{"formula": "Rh(CH₂CHCH₂)₃* → Rh(CH₂CHCH₂)₂(CH₂CHCH)* + H* on Rh(100)", "xc": "r2SCAN+rVV10//rev-vdW-DF2", "remark": "the same calculation in rev-vdW-DF2 missed its lab check; it probably has a faster way to split", "saddle-point energy with respect to the gaseous reactant [eV]": -4.70}